At the r2SCAN+rVV10 level, Cs₂TiBr₄F₂ in C2/m shows a density of states effective mass for electrons of 8.7 m0, an effective density of states in the conduction band at 300 K of 6.4e+20 per cm³, an energy offset of the second conduction band from the first of 0.61 eV, a hole effective mass m_h* of 2.3 m0, a density of states effective mass of holes of 4.8 m0 and an effective valence band density of states (300 K) of 2.6e+20 per cm³. At the r²SCAN level, Li₂ScAsSe₄ in P2/m shows a density of states effective mass for electrons of 0.40 m0, an effective density of states in the conduction band at 300 K of 6.3e+18 per cm³, an energy offset of the second conduction band from the first of 0.41 eV, a hole effective mass m_h* of 0.31 m0, a density of states effective mass of holes of 0.39 m0 and an effective valence band density of states (300 K) of 6.2e+18 per cm³. At the r²SCAN level, TlCuZrS₃ in Cmcm shows a density of states effective mass for electrons of 1.4 m0, an effective density of states in the conduction band at 300 K of 4.1e+19 per cm³, an energy offset of the second conduction band from the first of 0.00 eV, a hole effective mass m_h* of 0.74 m0, a density of states effective mass of holes of 1.8 m0 and an effective valence band density of states (300 K) of 6e+19 per cm³. At the r2SCAN+rVV10 level, C17H9ClN2O2 in P-1 shows a density of states effective mass for electrons of 9.1 m0, an effective density of states in the conduction band at 300 K of 6.9e+20 per cm³, an energy offset of the second conduction band from the first of 0.12 eV, a hole effective mass m_h* of 8.6 m0, a density of states effective mass of holes of 9.1 m0 and an effective valence band density of states (300 K) of 6.9e+20 per cm³. According to r²SCAN, CsPd(SO₄)₂ in C2/m has a density of states effective mass for electrons of 4.4 m0, an effective density of states in the conduction band at 300 K of 2.3e+20 per cm³, a gap to the next-higher conduction band in the same spin channel of 0.46 eV, a hole effective mass m_h* of 9.5 m0, a density of states effective mass of holes of 8.6 m0 and an effective valence band density of states (300 K) of 6.3e+20 per cm³. According to r²SCAN, Pr₆Ti₂O₆S₇ in P2₁/m has a density of states effective mass for electrons of 0.98 m0, an effective density of states in the conduction band at 300 K of 2.5e+19 per cm³, an energy offset of the second conduction band from the first of 0.04 eV, a hole effective mass m_h* of 1.7 m0, a density of states effective mass of holes of 1.6 m0 and an effective valence band density of states (300 K) of 5.3e+19 per cm³. At the r²SCAN level, Bi₂GaAlO₆ in P2₁/c shows a density of states effective mass for electrons of 0.65 m0, an effective density of states in the conduction band at 300 K of 1.3e+19 per cm³, an energy offset of the second conduction band from the first of 1.39 eV, a hole effective mass m_h* of 1.5 m0, a density of states effective mass of holes of 3.7 m0 and an effective valence band density of states (300 K) of 1.8e+20 per cm³. According to r²SCAN, SrSmCuS₃ in Pnma has a density of states effective mass for electrons of 0.72 m0, an effective density of states in the conduction band at 300 K of 1.5e+19 per cm³, an energy offset of the second conduction band from the first of 0.26 eV, a hole effective mass m_h* of 1.3 m0, a density of states effective mass of holes of 1.5 m0 and an effective valence band density of states (300 K) of 4.8e+19 per cm³. At the r2SCAN+rVV10 level, K2OsBr2Cl4 in C2/m shows a density of states effective mass for electrons of 5.9 m0, an effective density of states in the conduction band at 300 K of 3.6e+20 per cm³, a gap to the next-higher conduction band in the same spin channel of 0.01 eV, a hole effective mass m_h* of 3.2 m0, a density of states effective mass of holes of 2.8 m0 and an effective valence band density of states (300 K) of 1.2e+20 per cm³. According to r2SCAN+rVV10, CsRbHCl in R3m has a density of states effective mass for electrons of 0.52 m0, an effective density of states in the conduction band at 300 K of 9.5e+18 per cm³, an energy offset of the second conduction band from the first of 1.51 eV, a hole effective mass m_h* of 10 m0, a density of states effective mass of holes of 19 m0 and an effective valence band density of states (300 K) of 2.1e+21 per cm³. At the r²SCAN level, SrMnPuO₆ in P3̄1c shows a density of states effective mass for electrons of 14 m0, an effective density of states in the conduction band at 300 K of 1.4e+21 per cm³, a gap to the next-higher conduction band in the same spin channel of 0.00 eV, an opposite-spin CB edge relative to the overall CB minimum of 0.60 eV, a hole effective mass m_h* of 16 m0 and a density of states effective mass of holes of 14 m0. At the r2SCAN+rVV10 level, KCdPuBr₆ in P3̄1c shows a density of states effective mass for electrons of 13 m0, an effective density of states in the conduction band at 300 K of 1.2e+21 per cm³, a gap to the next-higher conduction band in the same spin channel of 0.00 eV, an opposite-spin CB edge relative to the overall CB minimum of 1.37 eV, a density of states effective mass of holes of 23 m0 and an effective valence band density of states (300 K) of 2.7e+21 per cm³. According to r2SCAN+rVV10, RbAg₂BiBr₆ in R3 has a density of states effective mass for electrons of 0.87 m0, an effective density of states in the conduction band at 300 K of 2e+19 per cm³, an energy offset of the second conduction band from the first of 0.51 eV, a hole effective mass m_h* of 1.2 m0, a density of states effective mass of holes of 4.8 m0 and an effective valence band density of states (300 K) of 2.6e+20 per cm³. At the r2SCAN+rVV10 level, Ag₂PbNpCl₈ in P1̄ shows a density of states effective mass for electrons of 14 m0, an effective density of states in the conduction band at 300 K of 1.3e+21 per cm³, a gap to the next-higher conduction band in the same spin channel of 0.07 eV, an opposite-spin CB edge relative to the overall CB minimum of 0.53 eV, a hole effective mass m_h* of 1.5 m0 and a density of states effective mass of holes of 1.5 m0. At the r²SCAN level, NaVOF₄·H₂O in Pna2₁ shows a density of states effective mass for electrons of 40 m0, an effective density of states in the conduction band at 300 K of 6.4e+21 per cm³, an energy offset of the second conduction band from the first of 0.00 eV, a hole effective mass m_h* of 16 m0, a density of states effective mass of holes of 25 m0 and an effective valence band density of states (300 K) of 3.1e+21 per cm³. According to r2SCAN+U+rVV10, Mo₂NCl₈ in P2/c has a density of states effective mass for electrons of 9.8 m0, an effective density of states in the conduction band at 300 K of 7.7e+20 per cm³, a gap to the next-higher conduction band in the same spin channel of 0.00 eV, a hole effective mass m_h* of 20 m0, a density of states effective mass of holes of 8.2 m0 and an effective valence band density of states (300 K) of 5.9e+20 per cm³.